Calculated properties

[r²SCAN+rVV10] a-TiO2 with a surface OH coverage of 4.1 per nm², reaction [C2H3O2]* + Hf(NMe2)4 → NMe2* + [C2H3O2]Hf(NMe2)3* (Hf(NMe2)4 = tetrakis(dimethylamido)hafnium) at a full inhibitor layer of acetic acid (bound by AcOH + OH* → C2H3O2* + H2O; 4.1 per nm²), lateral cell area: 1.46 nm² (remark: not checked against measurements; a higher saddle may lie on the way; an unconfirmed saddle; one patch of a glass that a learned potential made): ETS − E(separated reactants) = -0.35 eV, activation energy Ea referenced to the adsorbed state = 0.60 eV